DFT results

formula, symmetry, system, theory, remark, result
silver chloride, -, "thin film exposing the (001) face, thickness ≈ 11 Å, Na substituted for the outermost Ag", revPBE, -, calculated bandgap 1.74 eV
Cu₃O₄, Fd-3m, -, GGA-PBE, -, net magnetization 0.33 μ_B/atom
NaMoO₂, R-3m, "(11-20)-oriented surface, 8.5 Å thin film", GGA-PBE, -, work function 2.27 eV
GeSiN₂O, P2₁, "(100)-oriented surface, 9.7 Å thin film", RPBE, -, EA 3.78 eV
Ta₂NbN₃, P-62m, "(10-10)-oriented surface, 13.3 Å thin film", GGA-PBE, -, N(E) within ~0.2 eV of EF 0.383 states/eV per atom
Zr₃Te₂S, R32, "neutral native zirconium interstitial (Zrᵢ), relative to the pure elements, supercell of 24 atoms", GGA-PBE, doubtful: the reference from which the result counts may be unsound, formation energy E_f 3.93 eV
Al₂NP, R3m, "carbon substitutional on phosphorus (C_P), 1 out of 7", PET-OMat-S (machine-learned potential), -, energy of substitution 0.68 eV
Cd₂ZnS₂Se, Imm2, "(010)-oriented surface, 18.2 Å thin film", SCAN, -, EA 4.24 eV